Calculated properties

[rev-vdW-DF2] H₂ dissociation (H₂* → 2 H*) on Mo(110) with 2.9 preadsorbed (CH₃)₃CN per nm², surface cell area 1.75 nm² (remark: this method missed its lab check on clean surfaces' barriers; an adsorbed state may be short-lived; it may split as it lands): E_a from the adsorbed reactant = 0.06 eV
[r2SCAN meta-GGA] CoSi (space group P2₁3, cubic), freestanding 0.66-nm-thick (100)-oriented thin film, 12 atomic planes, top and bottom Co/Si-terminated and truncated 0.87 Å above the next Co/Si plane, ordered H adatoms on the top face at a coverage of 5.2 nm⁻², 300 K, in-plane transport along the better-conducting <100> axis (remark: not checked against measurements; magnetic here, unlike the bulk, perhaps spuriously): width-normalised ballistic conductance for a chemical potential shift of -0.2 eV = 3.24 G₀/nm, width-normalised ballistic conductance for a chemical potential shift of -0.1 eV = 2.86 G₀/nm, width-normalised ballistic conductance for a chemical potential shift of +0.1 eV = 1.91 G₀/nm, width-normalised ballistic conductance for a chemical potential shift of +0.2 eV = 2.00 G₀/nm
[RPBE//r2SCAN+rVV10] β-Si₃N₄(0001) with F and NH coverages of 6.0 and 6.0 nm⁻², etch step (*N)2(*NH)SiF + HF(g) + HF(g) → (*N)2SiF2···*NH2 + HF(g) (HF adding across the Si-N back bond (to *NH), with a second HF as the proton's relay), 1.50 nm² surface cell (remark: r2SCAN+rVV10 missed its lab check on barriers; a lower path may exist): intrinsic activation barrier (referenced to the adsorbed reactants) = 1.39 eV, E_TS (relative to separated reactants) = 1.18 eV, activation energy of the reverse reaction starting from the adsorbed products = 0.45 eV
[RPBE//rev-vdW-DF2] Cu(hfac)2 adsorbed on Al-terminated θ-CuAl2(001) precovered with 1.1 hfac per nm², 1.83 nm² cell, hfac: hexafluoroacetylacetonate (remark: the same calculation in rev-vdW-DF2 missed its lab check on clean surfaces; the surface itself rearranges; the layer rearranges into a higher form than its reference, and a lower one may exist; it may split as it lands): change in adsorption energy relative to the clean surface (positive = weaker binding) = 1.59 eV
[LDA on PBEsol geometries] NiSi₂ (space group Fm3̄m, cubic), random substitution of nickel by silicon, defect-to-lattice-site ratio 12.1:100, corresponding to 36% of the nickel positions (remark: the lattice partly rebuilt itself on relaxing; a cell changed shape, which a film might not allow): g(E_F), electronic density of states per atom at the Fermi level = 0.31 states/(eV atom)
[HSE06-D3(BJ)//r2SCAN+rVV10] amorphous SiO2 with 4.1 OH per nm², reaction O-[C6H15Si]* + MoCl5 → O-MoCl4* + [C6H15Si]Cl at a full inhibitor layer of (tert-butyl)(dimethylamino)dimethylsilane (bound by SiMe2(tBu)(NMe2) + H* → SiC6H15* + C2H7N; 2.1 per nm²), 1.45 nm² cell (remark: not checked against measurements; a higher saddle may lie on the way; one patch of a glass that a learned potential made; the slab has a lower form): apparent activation energy relative to the separated reactants = 2.40 eV, ΔE‡ (from the adsorbed state) = 3.26 eV
[HSE06 on r2SCAN geometries] amorphous In-Zn-O with In:Zn = 1:3, O atom (bonded to 2 In and 2 Zn; 3.35 Å from the defect) at an O vacancy holding one H (charge +1; as H on metal; the missing O was bonded to 1 In and 3 Zn; nearest metals Zn at 1.9 Å, In at 2.1 Å, Zn at 2.3 Å, Zn at 2.8 Å and Zn at 3.2 Å) (remark: such values missed their lab check; a learned potential made the glass): ¹⁷O quadrupole coupling C_Q (eQV_zz/h) = 3.11 MHz
[HSE06 hybrid DFT] 3R-MoS₂ (space group R3m, rhombohedral), Tiᵢ: closest titanium–sulfur distance, charge state +2 = 2.43 Å, closest titanium–sulfur distance, charge state +1 = 2.42 Å, closest titanium–sulfur distance, charge state 0 = 2.42 Å